Calculated properties

Task: estimate the DFT-HSE06 result for the (W_In–v_In) defect complex in InGaZnO4 (P2/m) (Ga and Zn ordered in rows, charge +2, spin 1, on the In site with 6 O at a mean 2.19 Å and the In site with 6 O at a mean 2.19 Å, about C2 symmetry, nucleus: In with 6 O at 2.11 to 2.22 Å, 2.22 Å from the atom with the most spin, mean of 2 alike) (remark: the isotropic part lacks core polarization).
Answer: smallest-magnitude principal value of the ¹¹⁵In hyperfine tensor -39.7 MHz, ¹¹⁵In A-tensor principal component (middle in magnitude) -40.7 MHz and ¹¹⁵In hyperfine A-tensor eigenvalue with the largest absolute value -43.5 MHz